Simulation summary

Task: estimate the phonons alone in r²SCAN, at 300 K result for Ta$_3$ReTc$_2$ (space group P$\bar{3}$m1, No. 164).
Answer: electronic mean free path ℓ at room temperature 50.9 nm

Task: estimate the phonons alone in PBEsol, at 300 K result for PdPtCd$_2$ (space group P4/mmm, No. 123).
Answer: electronic mean free path ℓ at room temperature 38.4 nm

Task: estimate the phonons alone in PBEsol, at 300 K result for NaLa2Cu2Br2 (space group P-6m2).
Answer: electronic mean free path ℓ at room temperature 2.7 nm

Q: What does phonons alone in r²SCAN, at 300 K give for Tc$_2$Al (space group I4/mmm, No. 139)?
A: The electronic mean free path ℓ at room temperature is 9.8 nm.

Task: estimate the phonons alone in PBEsol, at 300 K result for LaRuIrBe$_2$ (space group I$\bar{4}$m2, No. 119).
Answer: electronic mean free path ℓ at room temperature 5.7 nm

Task: estimate the phonons alone in PBEsol, at 300 K result for Nb2TcOs (space group Fm-3m).
Answer: electronic mean free path ℓ at room temperature 3.9 nm

Task: estimate the phonons alone in PBEsol, at 300 K result for Hf$_3$Zr$_3$NiTe$_2$ (space group P$\bar{6}$2m, No. 189).
Answer: electronic mean free path ℓ at room temperature 6.7 nm

Q: What does phonons alone in r²SCAN, at 300 K give for PaAs$_2$ (space group P4/nmm, No. 129)?
A: The electronic mean free path ℓ at room temperature is 6.2 nm.

Task: estimate the phonons alone in PBEsol, at 300 K result for Ba$_3$Ir$_4$Ge$_4$ (space group I$\bar{4}$3m, No. 217).
Answer: electronic mean free path ℓ at room temperature 3.4 nm

Task: estimate the phonons alone in PBEsol, at 300 K result for Hf$_3$TaC$_4$ (space group R$\bar{3}$m, No. 166).
Answer: electronic mean free path ℓ at room temperature 8.2 nm

Q: What does phonons alone in PBEsol, at 300 K give for TiAl3-type TaGa$_3$?
A: The electronic mean free path ℓ at room temperature is 17.9 nm.

Q: What does phonons alone in PBEsol, at 300 K give for RhHgCd (space group P4/mmm, No. 123)?
A: The electronic mean free path ℓ at room temperature is 26.6 nm.